DFT results

We ran r²SCAN on Mo4MnSiB2 (space group I4/mcm) and found that its shear modulus G is 149 GPa and its elastic modulus (E) is 377 GPa.